Simulation summary

## V3Si2O8 (Cmce), (120) surface
r2SCAN meta-GGA results
remark: may be polar
surface energy: 1.6 J/m2

## CdAs2O6 (P-31m), (10-11) surface
r2SCAN meta-GGA results
surface energy: 0.9 J/m2

## PrFeCo4 (20-21) (P-6m2)
r2SCAN meta-GGA results
surface energy: 1.9 J/m2

## Fe3Si (331) (Fm-3m)
r2SCAN meta-GGA results
surface energy: 2.3 J/m2

## CrGa4 (111) (Pnnm)
r2SCAN meta-GGA results
remark: perhaps lowered by a distortion
surface energy: 0.9 J/m2

## Li4CdO3 (R-3m), (10-17) surface
r2SCAN meta-GGA results
surface energy: 0.8 J/m2

## Y2SiSe (101) (I4_1/amd)
r2SCAN+rVV10 results
surface energy: 1.1 J/m2

## FeCrO3 (11-23) (R3c)
r2SCAN meta-GGA results
surface energy: 1.7 J/m2

## ZnGaAsS (01-18) (R3m)
r2SCAN+rVV10 results
surface energy: 0.8 J/m2

## SrCaSi (Pnma), (100) surface
r2SCAN meta-GGA results
surface energy: 0.7 J/m2

## Bi3O5 (111) (C2/m)
r2SCAN+rVV10 results
remark: perhaps lowered by a distortion
surface energy: 0.6 J/m2

## Ag6CrF12 (0001) (R-3)
r2SCAN meta-GGA results
surface energy: 0.2 J/m2

## CaMnFeGe2 (001) (P4/nmm)
r2SCAN meta-GGA results
surface energy: 1.1 J/m2

## Ta2BC (101) (Cmcm)
r2SCAN meta-GGA results
surface energy: 2.3 J/m2

## NaInO2 (10-14) (R-3m)
r2SCAN meta-GGA results
surface energy: 0.8 J/m2

## C6O2F4 (101) (P2_1/c)
r2SCAN+rVV10 results
surface energy: 0.1 J/m2

## Na2SiP2 (Ibam), (130) surface
r2SCAN+rVV10 results
surface energy: 0.5 J/m2

## Pt3In2 (P63/mmc), (0001) surface
r2SCAN meta-GGA results
surface energy: 1.1 J/m2

## MnB4 (Pnnm), (101) surface
r2SCAN meta-GGA results
surface energy: 2.1 J/m2

## ZnFeO(PO4) (Cc), (20-1)-oriented surface
r2SCAN+U results
remark: may be polar
surface energy: 1.0 J/m2

## Bi2MnTe4 (0001) (R-3m)
r2SCAN+rVV10 results
surface energy: 0.1 J/m2

## LaAg2Al3 (11-21) (P6/mmm)
r2SCAN meta-GGA results
surface energy: 1.2 J/m2

## Rb3Hg4Bi2 (112) (C2/m)
DFT (PBEsol) results
surface energy: 0.3 J/m2

## Hf6NiAl2 (P-62m), (0001) surface, no spin
r2SCAN meta-GGA results
surface energy: 2.1 J/m2